DFT results

We ran DFT (r2SCAN) on a Zn atom (bonded to 5 O; 2.78 Å from the defect) at an O vacancy (charge +2; the missing O was bonded to 1 In and 2 Ga; nearest metals Ga at 1.9 Å, Ga at 2.2 Å, In at 2.3 Å, Zn at 2.8 Å and Zn at 2.9 Å) in am-InGaZnO$_4$ (remark: not checked against measurements; a learned potential made the glass; without the cell's charged background, about 0.2 eV higher per unit of positive charge; with the core hole its sign may differ) and found that its initial-state Zn 1s binding-energy shift (relative to its element's mean in the defect-free film) is -0.42 eV and its initial-state Zn 1s binding-energy shift (relative to the same atom without the defect) is -0.26 eV.